{"formula": "AlSiTe3", "sg": "R-3", "xc": "DFT-r2SCAN", "modulus of elasticity in shear [GPa]": 14, "modulus of elasticity in tension [GPa]": 35}
{"formula": "Fe3Sn", "sg": "Pm-3m, cubic", "xc": "DFT-r2SCAN", "bulk modulus [GPa]": 140}
{"formula": "Sc4SbS3", "sg": "Cmmm, orthorhombic", "xc": "DFT-r2SCAN", "bulk modulus [GPa]": 94}
{"formula": "Co2As2O5", "sg": "P-1", "xc": "r2SCAN+U", "E_form [eV per atom]": -1.3}
{"formula": "CuV2O6", "sg": "P-1, triclinic", "case": "(01-1) face", "xc": "DFT-r2SCAN", "specific surface energy [J m-2]": 0.5}
{"formula": "LiLa2MoO6", "sg": "P21/c, monoclinic", "case": "u: 7.0, double counting: following, bands: pbesol, kelvin: 600", "xc": "PBEsol+DMFT at 600 K with U = 7 eV", "magnetic-ion PDOS normalized to the total DOS at the poorer DMFT gap edge (0 when the gap is absent or determined by a wide band) [%]": 0.00}
{"formula": "KZrS2F", "sg": "Pnma, orthorhombic", "xc": "diffusion Monte Carlo on cohesion (with LDA's fixed nodes, against r2SCAN+rVV10)", "change in cohesive energy on going from DFT to diffusion QMC [eV per atom]": -0.12}
{"formula": "Ti2NbC", "sg": "C2/m, monoclinic", "xc": "DFT-r2SCAN", "V/N [A^3/atom]": 14}
{"formula": "Y3Ag", "sg": "Pnma, orthorhombic", "case": "(230) face", "xc": "DFT-r2SCAN", "E_vac − E_F [eV]": 3.1}
{"formula": "Ca5O4(OH)2", "sg": "P-3m1, trigonal", "xc": "r2SCAN+rVV10", "modulus of elasticity in shear [GPa]": 26, "modulus of elasticity in tension [GPa]": 71}
{"formula": "CoBe", "sg": "Pm-3m", "xc": "PBEsol+DMFT at 600 K with a fixed double counting, paramagnetic", "theoretical paramagnetic-phase band gap from dynamical mean-field theory [eV]": 0.0, "correlation-induced mass enhancement calculated with DMFT": 1.53, "coefficient of the T-linear electronic heat capacity per formula unit in DMFT [mJ/(mol K²)]": 9.0, "largest equal-time local moment ⟨m_z²⟩^(1/2) from dynamical mean-field theory (DMFT) [Bohr magnetons]": 1.31, "maximum persistent local moment μ_loc (one Cartesian component, paramagnetic DMFT) [Bohr magnetons]": 0.24}
{"formula": "SrRu2O6", "sg": "P-31m", "xc": "DFT-r2SCAN", "E_form [eV per atom]": -1.7}